Hf(OEt)4 adsorbed on TiN(111), with a full layer of O in the places of the next N, coverage 0.68 per nm², intact
functional: r²SCAN+rVV10
remark: an idealized termination; at best metastable, as a reacted form is lower in r2SCAN+rVV10; a bond of the surface opens
shortest bond from adsorbate Hf to surface O: 2.51 Å
shortest bond from adsorbate O to surface Ti: 1.88 Å
largest-magnitude change in Hf-O bond length on adsorption (signed): 0.239 Å
largest-magnitude change in C-O bond length on adsorption (signed): 0.057 Å
largest C-C bond length change upon adsorption: -0.010 Å